TaCo3Al2 in P4/mmm | MS2 | D(E) averaged from about 0.2 eV below to about 0.2 eV above EF 0.450 states/eV per atom
VWS3Se in P3m1 | rVV10 | mean atomic volume 18.9 Å³ per atom